Simulation summary

- CH2-bridged OSG (SiCOH) with CH2 at 25% of the bridging sites (modeled as Si32C16O48H32), reaction Si-O + NH3 → Si-NH2 + H-O of one molecule with one Si-O bond, at one 1.62 Å bond picked as typical, with the attacked Si bonded to 4 O, and the leaving O to 2 Si at an angle of 136° to the bond: r2SCAN+rVV10 (remark: this method missed its lab check on reaction energies; the glass is a bond-switching model) E(product) − E(empty glass) − E(free molecule) 1.18 eV
- amorphous hydrogenated silicon carbonitride (a-SiCN:H) containing 39 at.% hydrogen (Si36N22C28H54 model), reaction Si-H + NH3 → Si-NH2 + H2 of one molecule with one Si-H bond, mean over 3 typical bonds: rev-vdW-DF2 on r2SCAN+rVV10 geometries (remark: the same calculation in r2SCAN+rVV10 missed its lab check on reaction energies; the glass is a bond-switching model; at some sites it includes a lasting rearrangement of the glass) final-state energy relative to the free reactant molecule and pristine glass (by-product in the gas phase, negative if exoergic) -0.37 eV
- *IrO3 → *IrO2 + *O over Ir(111): optB88-vdW//rev-vdW-DF2 (remark: this method puts whole depositions too far uphill) ΔE_rxn (species adsorbed separately) -0.85 eV
- *CH3NC → *CH2NC + *H over Rh(111): r2SCAN+rVV10//rev-vdW-DF2 (remark: not checked against measurements; the slab's lower magnetic state isn't used) ΔE_rxn (species adsorbed separately) 0.13 eV
- CHCHO* → HCO* + CH* on Mo(321): optB88-vdW//rev-vdW-DF2 (remark: not checked against measurements) ΔE_rxn (species adsorbed separately) -0.02 eV
- the reaction AlI* → Al* + I* on Al-terminated Al3Ti(110): optB88-vdW//rev-vdW-DF2 (remark: this method puts whole depositions too far uphill) ΔE_rxn (species adsorbed separately) 0.15 eV
- the reaction BF2* → BF* + F* on W(110): RPBE//rev-vdW-DF2 (remark: not checked against measurements) ΔE_rxn (species adsorbed separately) -0.53 eV
- CH2CNH(ads) → CH2CN(ads) + H(ads) on Si-terminated IrSi(011) (axes b < a < c): optB88-vdW//rev-vdW-DF2 (remark: not checked against measurements) ΔE_rxn (species adsorbed separately) 0.36 eV
- the reaction SiIN(C(CH3)(NCH(CH3)2))(CH(CH3)2)* → SiN(C(CH3)(NCH(CH3)2))(CH(CH3)2)* + I* on Si-terminated NiSi2(111): rev-vdW-DF2 (remark: not checked against measurements) ΔE_rxn (species adsorbed separately) -0.22 eV
- amorphous HfO2 surface with an OH density of 6.7 nm⁻², reaction O-H* + Hf(MeCp)2Me2 → O-Hf(MeCp)Me2* + MeCpH (Hf(MeCp)2Me2 = dimethylbis(methylcyclopentadienyl)hafnium) at a full inhibitor layer of bis(dimethylamino)dimethylsilane (bound by SiMe2(NMe2)2 + H* → SiC4H12N* + C2H7N; 1.7 per nm²), less one molecule per cell,, 1.19 nm² cell: optB88-vdW//r2SCAN+rVV10 (remark: not checked against measurements; a surface atom is drawn up, over an unknown barrier; one patch of a glass that a learned potential made) ΔEr for forming the adsorbed products from the non-interacting reactants -0.73 eV, ΔE, separated reactants → separated products 0.28 eV
- ZrSiO4 (amorphous), reaction Zr-O + H2O → Zr-OH + H-O of one molecule with one Zr-O bond, at one 2.02 Å bond picked for a low product, with the attacked Zr bonded to 6 O, and the leaving O to 3 Zr at angles of 92° and 159° to the bond: PBE0-D3(BJ) on r2SCAN+rVV10 geometries (remark: the same calculation in r2SCAN+rVV10 missed its lab check on reaction energies; a learned potential made the glass; other bonds change too; the search is unsure in glasses with a metal; the attacked bond doesn't fully break) E(product) − E(empty glass) − E(free molecule) -1.47 eV
- adsorbate-free Si(001)-(2×1), reaction Te (adatom) + Si (top layer) → Te (top layer) + Si (adatom) (an adatom's exchange into the top layer), 2.36 nm² cell: rev-vdW-DF2//r2SCAN+rVV10 (remark: not checked against measurements) reaction energy 0.64 eV
- the reaction SiBrI2* → SiI2* + Br* on Si-terminated tetragonal WSi2(112): RPBE//rev-vdW-DF2 (remark: not checked against measurements; a pose with a barely broken bond is lower) ΔE_rxn (species adsorbed separately) -0.66 eV
- SiO2 (amorphous), reaction Si-O + HF → Si-F + H-O of one molecule with one Si-O bond, at one 1.62 Å bond picked for a low transition state, with the attacked Si bonded to 4 O, and the leaving O to 2 Si at an angle of 128° to the bond: PBE0-D3(BJ) on r2SCAN+rVV10 geometries (remark: the same calculation in r2SCAN+rVV10 missed its lab check on reaction energies; a learned potential made the glass) E(product) − E(empty glass) − E(free molecule) -0.14 eV
- reaction RuF* → Ru* + F* on Ru/Si-terminated CsCl-type RuSi(110): RPBE//rev-vdW-DF2 (remark: this method puts whole depositions too far uphill) ΔE_rxn (species adsorbed separately) 0.15 eV
- bare Ru(0001), reaction Hf(OtBu)4 → C16H35HfO4* + H* (by C-H scission; Hf(OtBu)4 = tetrakis(tert-butoxo)hafnium) at a full inhibitor layer of (dimethylamino)trimethylsilane (bound by SiMe3(NMe2) → SiC5H14N* + ½ H2; 1.9 per nm²), less one molecule per cell,, 1.57 nm² cell: rev-vdW-DF2//r2SCAN+rVV10 (remark: not checked against measurements; the inhibitors move aside, over an unknown barrier) ΔEr for forming the adsorbed products from the non-interacting reactants -1.03 eV
- fluorinated silica glass (SiOF) at 7 at.% F (simulated as Si36F8O68), reaction Si-F + HCl → Si-Cl + HF of one molecule with one Si-F bond, mean over 3 typical bonds: PBE0-D3(BJ) on r2SCAN+rVV10 geometries (remark: the same calculation in r2SCAN+rVV10 missed its lab check on reaction energies; the glass is a bond-switching model) final-state energy relative to the free reactant molecule and pristine glass (by-product in the gas phase, negative if exoergic) 0.52 eV
- NHNH* dissociation to 2 NH* on the Hf/N termination of HfN(100): RPBE//rev-vdW-DF2 (remark: not checked against measurements; the program warned about an electronic state) ΔE_rxn (species adsorbed separately) -0.83 eV
- hydroxylated m-ZrO2(-111) with 4.5 bridging OH/nm², reaction [C2H5O]* + HfCl4 → Cl* + [C2H5O]HfCl3* at a full inhibitor layer of ethanol (bound by EtOH + OH* → C2H5O* + H2O; 4.5 per nm²), 1.33 nm² cell: r2SCAN+rVV10 (remark: not checked against measurements; other bonds change too; the separated products may be too high) ΔE, separated reactants → separated products -0.27 eV
- (CH3)2NNH2_ads → N(CH3)2_ads + NH2_ads on Mo2N(001) (β phase, Mo/N surface termination): rev-vdW-DF2 (remark: not checked against measurements) ΔE_rxn (species adsorbed separately) -1.80 eV
- amorphous Si3N4 with 4.3 NH2 and 4.3 NH per nm², reaction NH2* + PhCOOH → C7H5O2* + NH3 (PhCOOH = benzoic acid), 1.16 nm² cell: r2SCAN+rVV10 (remark: not checked against measurements; its edge-sharing tetrahedra may be unusually reactive; one patch of a glass that a learned potential made; the slab has a lower form) ΔEr for forming the adsorbed products from the non-interacting reactants -1.01 eV, ΔE, separated reactants → separated products -0.68 eV, desorption energy of the gaseous by-product 0.33 eV
- Nb(110) with 0.8 Br per nm² on its terrace, etch step *NbBr + *Br → NbBr2(g) (the Nb is an adatom, and takes Br from the terrace), 1.23 nm² cell: RPBE//r2SCAN+rVV10 (remark: not checked against measurements; its electronic state is in doubt) ΔE to the adsorbed final state, prior to desorption 0.02 eV
- HI* + O* → OH* + I* on an Si-terminated tetragonal-phase MoSi2(112) slab: optB88-vdW//rev-vdW-DF2 (remark: not checked against measurements) ΔE_rxn (species adsorbed separately) -1.66 eV
- SiClOCH(CH3)2* → SiOCH(CH3)2* + Cl* on C49 TiSi2(021) (Si-terminated, a < c < b setting): rev-vdW-DF2 (remark: not checked against measurements) ΔE_rxn (species adsorbed separately) -0.62 eV
- Ti(NH2)I(ads) → TiI(ads) + NH2(ads) on mixed-terminated (N/Ti) TiN(100): r2SCAN+rVV10//rev-vdW-DF2 (remark: this method puts whole depositions too far uphill) ΔE_rxn (species adsorbed separately) 1.79 eV
- reaction Ru(Me-amd)2(CO)2* + H* → Ru(Me-amd)(CO)2* + HMe-amd* on Al-terminated RuAl(100), HMe-amd: N,N'-dimethylacetamidine, Me-amd: N,N'-dimethylacetamidinate: optB88-vdW//rev-vdW-DF2 (remark: this method puts whole depositions too far uphill) ΔE_rxn (species adsorbed separately) -2.75 eV
- amorphous Ta2O5 surface with an OH density of 4.7 nm⁻², reaction [C5H7O2]* + Ru(EtCp)2 → EtCp* + [C5H7O2]Ru(EtCp)* (Ru(EtCp)2 = bis(ethylcyclopentadienyl)ruthenium) at a full inhibitor layer of acetylacetone (enol) (bound by Hacac + OH* → C5H7O2* + H2O; 3.1 per nm²), 1.27 nm² cell: ωB97M-V//r2SCAN+rVV10 (remark: not checked against measurements; one patch of a glass that a learned potential made; the slab has a lower form) ΔEr for forming the adsorbed products from the non-interacting reactants 2.48 eV
- reaction Al(CH3CH(CH2)CH3)2* → Al(CH3CH(CH2)CH3)* + CH3CH(CH2)CH3* on Al-terminated θ-CuAl2(001): optB88-vdW//rev-vdW-DF2 (remark: this method puts whole depositions too far uphill) ΔE_rxn (species adsorbed separately) -0.02 eV
- silicon-rich amorphous SiN:H containing 13 at.% hydrogen (modeled as Si52N56H16), reaction Si-H + HF → Si-F + H2 of one molecule with one Si-H bond, at one 1.49 Å bond picked for a low product, with the attacked Si bonded to 1 H and 3 N, and the leaving H to 1 Si: r2SCAN on r2SCAN+rVV10 geometries (remark: the same calculation in r2SCAN+rVV10 missed its lab check on reaction energies; the glass is a bond-switching model) final-state energy relative to the free reactant molecule and pristine glass (by-product in the gas phase, negative if exoergic) -1.57 eV
- (2×1)-reconstructed Si(100) carrying one F on every dimer atom, etch step (*Si)2(*SiF)SiF + H(g) → (*Si)2SiHF + *SiF• (H• breaking the Si-Si dimer bond), 1.18 nm² cell: rev-vdW-DF2//r2SCAN+rVV10 (remark: not checked against measurements) E(product) − E(separated reactants) -1.50 eV
- Si0.5Ge0.5(100)-(2×1), with one H on each dimer atom, etch step (*Ge)2(*SiH)GeH + H(g) → (*Ge)(*SiH)GeH2 + *Ge• (H• breaking the Ge-Ge back bond), 1.22 nm² cell: HSE06-D3(BJ)//r2SCAN+rVV10 with a ωB97M-V cluster correction (remark: not checked against measurements; one random arrangement of the alloy) E(product) − E(separated reactants) -1.08 eV
- the reaction CHNH2* → NH2* + CH* on Ni/Si-terminated NiSi(111): r2SCAN+rVV10//rev-vdW-DF2 (remark: not checked against measurements) ΔE_rxn (species adsorbed separately) -0.59 eV